{"compound": "CaMg2AlN3", "space_group": "P63/mmc", "method": "DFT-r2SCAN", "net magnetization [μ_B/atom]": 0.00}
{"compound": "orthorhombic Ac2AlTiO6", "space_group": "Cmmm, orthorhombic", "method": "r2SCAN+U", "net magnetization [μ_B/atom]": 0.00}
{"compound": "trigonal Li2VHO2", "space_group": "P-3m1, trigonal", "method": "DFT-r2SCAN", "net magnetization [μ_B/atom]": 0.00}
{"compound": "BaTeS", "space_group": "Cmcm", "method": "DFT-PBE", "net magnetization [μ_B/atom]": 0.00}
{"compound": "Ca4Ga3", "space_group": "P4/mmm", "method": "DFT-r2SCAN", "net magnetization [μ_B/atom]": 0.13}
{"compound": "orthorhombic Ba2CdO3", "space_group": "Cmcm, orthorhombic", "method": "r2SCAN+rVV10", "net magnetization [μ_B/atom]": 0.00}
{"compound": "chalcopyrite AgInS2", "space_group": "I-42d, tetragonal", "method": "r2SCANh", "net magnetization [μ_B/atom]": 0.00}
{"compound": "As5N2S8Cl5", "space_group": "P1", "method": "r2SCAN+D4", "net magnetization [μ_B/atom]": 0.00}
{"compound": "monoclinic Tl2IrS2Cl", "space_group": "P21/m, monoclinic", "method": "DFT-r2SCAN", "net magnetization [μ_B/atom]": 0.00}
{"compound": "cubic ordered Mg1.5Zn1.5N2", "space_group": "I213, cubic", "method": "DFT-HSE06", "net magnetization [μ_B/atom]": 0.00}
{"compound": "orthorhombic LuY2Co", "space_group": "Pnma, orthorhombic", "method": "DFT-PBEsol", "net magnetization [μ_B/atom]": 0.00}
{"compound": "orthorhombic AgAs", "space_group": "P212121, orthorhombic", "method": "r2SCAN+rVV10", "net magnetization [μ_B/atom]": 0.00}
{"compound": "tetragonal KFeOF2", "space_group": "P4/mmm, tetragonal", "method": "DFT-PBE", "net magnetization [μ_B/atom]": 0.00}
{"compound": "rhombohedral TlTiS2", "space_group": "R3m, rhombohedral", "method": "r2SCAN+rVV10", "net magnetization [μ_B/atom]": 0.00}
{"compound": "tetragonal Hf5MnTe2", "space_group": "I4/mcm, tetragonal", "method": "r2SCAN+rVV10", "net magnetization [μ_B/atom]": 0.00}
{"compound": "HgAuBr3", "space_group": "Cc", "method": "r2SCAN+rVV10", "net magnetization [μ_B/atom]": 0.00}